Simulation summary

crystal  symmetry  functional  calculated absorption onset relative to the band gap [eV]  photon energy at which the direct absorption coefficient reaches 10 μm⁻¹ [eV]  α_dir(589 nm) [per μm]  ideal solar cell efficiency η (thickness L = 0.5 μm, direct absorption) [%]
LiIrTl2H6  P-3m1, No. 164  r²SCAN shifted to the HSE06 gap  0.75  3.54  0.00  2.0
EuSbO2I  Cmcm, No. 63  r²SCAN shifted to the HSE06 gap  0.08  2.67  0.00  16.8
RbCu3Se2  P-3m1, No. 164  r²SCAN+rVV10 shifted to the HSE06 gap  0.27  2.60  0.00  10.0
Ca3CoRhO6  C2/c  r²SCAN+U shifted to the HSE06 gap  0.10  1.71  4.4  28.1
CaLaAsS  R3m  r²SCAN+rVV10 shifted to the HSE06 gap  0.47  1.95  15  19.2
EuGeBr4  C2  r²SCAN+rVV10 shifted to the HSE06 gap  0.22  5.79  0.00  7.4
Hf2ZrN4  Cmcm  r²SCAN shifted to the HSE06 gap  0.81  1.93  19  12.9
WSb2O6  P2_1, No. 4  r²SCAN shifted to the HSE06 gap  0.54  3.55  0.00  3.9